Computed values

With r2SCAN meta-GGA, we obtain for AuCdIn (R3̄m) an area-averaged γ of the equilibrium crystal shape (ECS) of 0.72 J/m^2, a Wulff area fraction of the main facet family of 21 %, a flatness of the equilibrium crystal habit of 1.02, an elongation of the equilibrium morphology of 1, a sphericity of the Wulff shape of 0.96 and an energy of formation of a 5 nm nanocrystal of -0.137 eV/atom.